Simulation summary

According to DFT-LDA, perovskite (BaTiO<sub>3</sub>)_8 containing 1 Ti-site Y and 1 O-site F (lowest-energy config. found, stress = 0, SG P1, pseudocubic a ≤ b ≤ c, single domain, 0 K, const. strain) (remark: the same calculation in r2SCAN+rVV10 missed its lab check; the cell is polar, so this may be a frozen ferroelectric's response) has a mean static permittivity of 40.6, a static permittivity along a of 46.7, a static permittivity along b of 38.7 and a static permittivity along c of 36.2. According to r²SCAN+rVV10, a Br atom (bonded to Br, and to N of the surface; accepting an H bond from N) of intact adsorbed Br2 on β-Si<sub>3</sub>N<sub>4</sub>(0001) surface with 6.0 NH<sub>2</sub> and 6.0 NH groups per nm² (at a coverage of 0.67/nm²) has a bond length Br-Br of 2.48 Å, a bond length Br-N (to the surface) of 2.31 Å, a hydrogen-bond length from H to its acceptor (accepted from N) of 2.52 Å and a height above the adsorbate-free surface's top heavy atom of 1.3 Å. According to HSE, wz-Al<sub>0.83</sub>Sc<sub>0.17</sub>N with a cation-site La concentration of 12.5% (cell and ions relaxed to zero stress, single Al<sub>34</sub>Sc<sub>8</sub>La<sub>6</sub>N<sub>48</sub> SQS cell) has a longitudinal sound speed along c at open circuit of 8.22 km/s. At the r²SCAN level, Al-terminated L12 Al3Sc(100) with one adsorbed Cl atom per cell (cell cross-section parallel to the surface: 134 Å²) (remark: not checked against measurements) shows a fraction of reflected electrons that keep their in-plane wavevector of 0.84 and a fraction of electrons reflected into another band of 0.13. At the B2GP-PLYP-D3(BJ)//ωB97X-D3(BJ) level, the gas-phase dissociation GeO2 → GeO + O (remark: not checked against measurements) shows a bond dissociation energy at 0 K of 2.95 eV. According to DD-PBE0, N on O's site in amorphous InGaZnO4 (mean over sites) (remark: a learned potential made the glass; not checked against measurements, and a related check on crystals missed) has a transition level below conduction band (+1/-1) of 1.34 eV and a transition level above valence band (+1/-1) of 2.09 eV. According to PBE0-D3(BJ), the gas-phase reaction ZrCp2(OMe)2 → ZrCp2(OMe) + OMe (remark: not checked against measurements) has a bond dissociation enthalpy at 298 K of 369.0 kJ/mol and a reaction entropy at 298 K and 1 bar of 172 J/(mol K). At the r²SCAN+rVV10 level, a C atom (bonded to H and 2 C, and to 2 W of the surface; one of 2 alike) of intact adsorbed aniline on bare W(110) surface (at a coverage of 0.88/nm²) shows a bond length C-H of 1.09 Å, a shortest bond length C-C of 1.44 Å, a longest bond length C-C of 1.46 Å, a shortest bond length C-W (to the surface) of 2.55 Å, a longest bond length C-W (to the surface) of 2.57 Å and a height above the adsorbate-free surface's top heavy atom of 2.2 Å. According to r²SCAN, an H atom (neighbours In at 1.84 Å (which has 6 O), In at 1.87 Å (5 O); nearest O at 2.73 and 2.74 Å) at an O vacancy holding one H (charge -1; as H on metal; the missing O was bonded to 2 In and 1 Ga; nearest metals In at 1.9 Å, In at 2.1 Å, Ga at 2.9 Å, In at 3.1 Å and Ga at 3.2 Å) in a-InGaZnO (In:Ga:Zn = 4:2:3) (remark: such values missed their lab check, which had only other elements; a learned potential made the glass; it may ionize in a larger cell; metals trap two of the electrons, and in HSE06 such forms are almost never as stable as charge +1; includes a lasting rearrangement of the glass) has a quadrupole coupling C_Q of ²H of 0.067 MHz and a field-gradient asymmetry η of 0.20. According to r²SCAN+rVV10, initially clean NiSi(010) (Pnma setting, b the shortest axis) after adsorption of 10.6 H/nm² (1.13 nm² surface cell) (remark: a rebuilt layer, which a real surface needn't reach; from a provisional projection; the starting surface has a lower form) has a mean ICOHP of the intact back bonds to Ni, Si before the modification (surface Si bonded to 1 H of the added atoms) of -2.22 eV and a mean ICOHP of the intact back bonds to Ni, Si after the modification (surface Si bonded to 1 H of the added atoms) of -2.25 eV. At the harmonic transition-state theory on r²SCAN+rVV10//rev-vdW-DF2 level, the reaction Al(acac)(CH3)2* → Al(CH3)2* + acac* on Rh(111) (acac: acetylacetonate) (remark: the same calculation in rev-vdW-DF2 missed its lab check on barriers; the slab's lower magnetic state isn't used) shows a log10 of the backward rate constant in s⁻¹ (300 °C, per site at unit coverages) of 10.4 and a log10 of the reaction probability per collision from the gas (300 °C) of 0.0. At the ωB97M-V//r²SCAN+rVV10 level, HfCl4 adsorbed on bare InP(110) (coverage 0.68 per nm², intact) (remark: the same calculation in r2SCAN+rVV10 missed its lab check) shows an adsorption energy (negative if bound) of -1.59 eV. At the optB88-vdW//rev-vdW-DF2 level, rock-salt ZrN (Fm-3m) (remark: not checked against measurements) shows a harmonic free energy of formation at 200 °C (from solid Zr and N2 gas at 1 bar) of -1.712 eV/atom, a harmonic free energy of formation at 300 °C (from solid Zr and N2 gas at 1 bar) of -1.664 eV/atom and a harmonic free energy of formation at 400 °C (from solid Zr and N2 gas at 1 bar) of -1.616 eV/atom. At the B2GP-PLYP-D3(BJ)//ωB97X-D3(BJ) level, the gas-phase dissociative ionization e⁻ + SnBr → Sn + Br⁺ + 2 e⁻ (remark: not checked against measurements; an atom's spin-orbit lowering may be too small) shows a thermochemical threshold energy at 0 K of 15.05 eV. According to rev-vdW-DF2, SiHI<sub>3</sub>_ads on copper (111) (remark: this method missed its lab check; some starts fell apart, so it may be short-lived) has an adsorption energy (negative if bound) of -0.86 eV and a formation energy (against HI(g), SiH4(g) and H2(g)) of -2.88 eV. At the HSE06 ΔSCF on r²SCAN geometries level, an O atom (neighbours Ga at 1.86 Å (which has 5 O), In at 2.10 Å (5 O), In at 2.17 Å (6 O), Ga at 2.31 Å (5 O)) in indium gallium oxide (amorphous, 1 In per 1 Ga) (undefected host, quenched structure no. 2) (remark: not checked against measurements; a learned potential made the glass) shows a core-level O 1s binding-energy shift (relative to its element's mean in the defect-free film) of 0.05 eV.